{"compound": "cadmium indium selenide", "space_group": "I-4m2, tetragonal", "method": "PBE+D3(BJ)", "cell volume per atom [Å^3/atom]": 25.4}
{"compound": "Cd3Hg3Zn2Se8", "space_group": "Cmm2", "method": "r2SCAN", "frequency of the lowest Γ-point optical mode (negative values denote imaginary frequencies) [cm⁻¹]": 18.35}
{"compound": "SnHfSi2O8", "space_group": "Imm2, orthorhombic", "method": "GLLB-SC", "calculated band-gap energy [eV]": 5.61}
{"compound": "RbAgMnO3", "space_group": "Pna21, orthorhombic", "method": "r2SCAN", "magnetic moment per atom [μ_B/atom]": 0.50}
{"compound": "GaAlO3", "space_group": "R-3, rhombohedral", "system": "-2.4% biaxial strain in the (10-10) plane", "method": "MACE-MPA-0 (machine-learned potential)", "elastic strain energy [meV/atom]": 13.90, "average of the two in-plane principal stresses (tension taken as positive) [GPa]": -10.12}
{"compound": "Rb4ZrSe4", "space_group": "P-43m", "system": "-2% biaxial strain in the (110) plane", "method": "PBE", "calculated band-gap energy [eV]": 2.71}
{"compound": "vanadyl molybdate", "system": "2D slab, -2% uniaxial strain in its plane, at right angles to a shortest lattice vector", "method": "PBEsol", "remark": "doubtful", "magnetic moment per atom [μ_B/atom]": 0.09}
{"compound": "vacancy-ordered double perovskite cesium hexachlorostannate", "space_group": "Fm-3m, cubic", "method": "r2SCAN", "calculated direct gap Eg,dir [eV]": 3.153, "lab value": "band gap = 3.9 eV (vacancy-ordered double perovskite)"}
{"compound": "ordered SnS0.8Se0.2", "space_group": "Immm, orthorhombic", "method": "SCAN", "remark": "doubtful: it includes the strain energy of another functional's geometry", "formation energy per atom [eV/atom]": -0.36}
{"compound": "HgZnSSe", "space_group": "R3m", "system": "-2.4% uniaxial strain along [0001]", "method": "PET-OMAD-S (machine-learned potential)", "cell volume per atom [Å^3/atom]": 23.5}
{"compound": "ordered In0.4Ga0.4Al0.2As", "space_group": "R3m, rhombohedral", "system": "+2% biaxial strain in the (0001) plane", "method": "GFN1-xTB (tight binding)", "cell volume per atom [Å^3/atom]": 25.1}
{"compound": "GeSb2Se2Te2", "space_group": "I-4m2, tetragonal", "method": "LDA", "formation energy per atom [eV/atom]": -0.06}
{"compound": "SnSi5C6", "space_group": "P3m1, trigonal", "method": "GFN1-xTB (tight binding)", "reciprocal of the direction-averaged inverse hole effective mass [m0]": 1.193, "Voigt–Reuss–Hill shear modulus [GPa]": 124.2, "isotropic Young's modulus in the Voigt–Reuss–Hill (VRH) scheme [GPa]": 309.1, "single-crystal elastic constant C11 [GPa]": 397.9, "single-crystal elastic constant C12 [GPa]": 129.0}
{"compound": "h-gallium telluride", "method": "LDA", "remark": "doubtful", "density of states within about 0.2 eV of the Fermi energy [states/eV per atom]": 0.024}
{"compound": "FeCoNi2", "space_group": "F-43m, cubic", "method": "SevenNet-0 (machine-learned potential)", "frequency of the lowest Γ-point optical mode (negative values denote imaginary frequencies) [cm⁻¹]": 170.9}
{"compound": "ordered RuSn0.25Si0.75", "space_group": "R3, rhombohedral", "method": "PET-OMAD-S (machine-learned potential)", "cell volume per atom [Å^3/atom]": 13.9}
{"compound": "ordered Cd0.5Mg0.5S0.5Se0.5", "space_group": "Pmm2, orthorhombic", "method": "PBEsol", "formation energy per atom [eV/atom]": -0.95}
{"compound": "NbAg", "space_group": "P4/mmm, tetragonal", "system": "on the lattice of NbRu", "method": "r2SCAN", "remark": "doubtful", "mean Fermi velocity ⟨vF⟩ [10⁵ m/s]": 3.748}
{"compound": "MgCd3Zn3O7", "space_group": "Cm, monoclinic", "method": "PBE", "electron effective mass [m0]": 0.09}
{"compound": "tin dioxide", "space_group": "C2/c, monoclinic", "method": "PBEsol", "electron effective mass [m0]": 0.29, "lab value": "SnO2 (rutile, P42/mnm): electron mass = 0.24 m_e"}
{"compound": "Zr2NbN3", "space_group": "P-3m1, trigonal", "system": "+2.4% biaxial strain in the (11-20) plane", "method": "PBE", "unit-cell parameter a [Å]": 3.257, "lattice parameter c [Å]": 8.012, "density [g/cc]": 7.309, "mean nearest-neighbour (NN) spacing [Å]": 2.267, "shortest Nb–neighbor distance in the first coordination shell [Å]": 2.249, "largest Nb–ligand distance in the first coordination shell [Å]": 2.293}
{"compound": "HfZrVRe3", "space_group": "P63mc, hexagonal", "system": "+3% biaxial strain in the (0001) plane, other dimensions held", "method": "PBE", "density of states within about 0.4 eV of the Fermi energy [states/eV per atom]": 0.808, "elastic strain energy [meV/atom]": 50.09, "average of the two in-plane principal stresses (tension taken as positive) [GPa]": 14.64}
{"compound": "zinc metasilicate", "space_group": "Pmn21, orthorhombic", "method": "r2SCAN", "calculated band-gap energy [eV]": 3.33}
{"compound": "PdPtGeSi", "space_group": "Pm, monoclinic", "method": "PBEsol", "density [g/cc]": 10.87, "mean nearest-neighbour (NN) spacing [Å]": 2.459, "unit-cell parameter a [Å]": 5.688, "unit-cell parameter b [Å]": 3.568, "lattice parameter c [Å]": 6.056, "angle β between the conventional lattice vectors a and c [°]": 90.03}
{"compound": "Zr3WMo2N6", "space_group": "P3m1, trigonal", "method": "r2SCAN", "cell volume per atom [Å^3/atom]": 11.2}
{"compound": "W3Mo4", "space_group": "Fmmm", "system": "+1.6% biaxial strain in the (001) plane", "method": "CHGNet 0.3.0 (machine-learned potential)", "elastic strain energy [meV/atom]": 6.310, "average of the two in-plane principal stresses (tension taken as positive) [GPa]": 3.889}
{"compound": "CoAl", "space_group": "P213", "system": "-0.5% uniaxial strain along [001]", "method": "EAM (force field)", "cell volume per atom [Å^3/atom]": 13.9}
{"compound": "RuFe2Pt", "space_group": "P4/mmm, tetragonal", "method": "PET-OMat-S (machine-learned potential)", "Voigt–Reuss–Hill shear modulus [GPa]": 92.82, "isotropic Young's modulus in the Voigt–Reuss–Hill (VRH) scheme [GPa]": 231.9}
{"compound": "TlAuAs2", "space_group": "P4/mmm, tetragonal", "method": "r2SCAN", "density of states within about 0.2 eV of the Fermi energy [states/eV per atom]": 0.366, "mean Fermi velocity ⟨vF⟩ [10⁵ m/s]": 8.549}
{"compound": "NaHgB2C2", "space_group": "P-3m1, trigonal", "method": "rVV10", "density [g/cc]": 6.329, "mean nearest-neighbour (NN) spacing [Å]": 1.988, "unit-cell parameter a [Å]": 2.802, "lattice parameter c [Å]": 10.39, "Na-site bond length averaged over the 12 nearest neighbours [Å]": 2.671}
{"compound": "TlInN2", "space_group": "P3m1, trigonal", "system": "-1% biaxial strain in the (10-10) plane", "method": "PBEsol", "cell volume per atom [Å^3/atom]": 16.1}
{"compound": "ordered Mg0.25Zn0.75O", "space_group": "P3m1, trigonal", "system": "-1.5% biaxial strain in the (0001) plane", "method": "rigid-ion Morse (force field)", "elastic strain energy [meV/atom]": 3.055, "average of the two in-plane principal stresses (tension taken as positive) [GPa]": -2.852}